First-principles data

PBEsol gives the band of the C-H stretch of CH bonded to two C and Ru (5 modes per cell) at the reacting site before the step O-Ru(C5H5)* + H2O → O-Ru(OH)* + CpH (earlier: RuCp2 binds at O-H and loses Cp as CpH) on low-cristobalite SiO2(101) (single-silanol coverage: 4.9 nm⁻²) (in-plane cell area of 1.6 nm²) a mean bond distance of the stretching bonds of 1.092 Å. PBEsol ΔSCF on r2SCAN+rVV10 geometries predicts that a surface Hf atom (bonded to 7 O, and to N of the adsorbate; 1.8 Å below the adsorbate-free surface's top heavy atom) beside intact adsorbed NH on hydroxylated (-111) surface of monoclinic HfO2 with 2.3 terminal and 2.3 bridging OH groups per nm² (θ = 0.76 nm⁻²) (remark: its lab check passed, but had no case like this; less sure for a transition metal in a compound) has a Hf 4f7/2 core-level shift with respect to the substrate line of 0.10 eV. r2SCAN gives the N–Si complex (N_O–Si_Al) in theta-Al2O3 (0 charge state, 4-fold coordinated O site, Cs symmetry) a nitrogen–silicon bond distance in the defect center of 1.674 Å and a net μ_spin of 0 Bohr magnetons.